## Au2ZnSiH8 (space group P3m1)
DFT-r2SCAN results
remark: doubtful: it includes the strain energy of another functional's geometry
formation energy from the elements: 0.4 eV/atom